DFT results

When LiV2Se4 in C2/m, monoclinic is calculated with DFT (r2SCAN), the magnetisation is 0.25 T and the spin polarisation at Fermi level is 90 %.
When disodium hexafluoroiridate in P4_2/mnm, tetragonal is calculated with DFT (r2SCAN), the magnetisation is 0.093 T.
When LaRhSb2 in P4/nmm, tetragonal is calculated with r2SCAN+rVV10, the magnetisation is 0.041 T and the spin polarisation at Fermi level is 17 %.
We ran DFT (r2SCAN) on FeCo6Ga3 in P21/m and found that its magnetisation is 1.13 T and its spin polarisation at Fermi level is 25 %.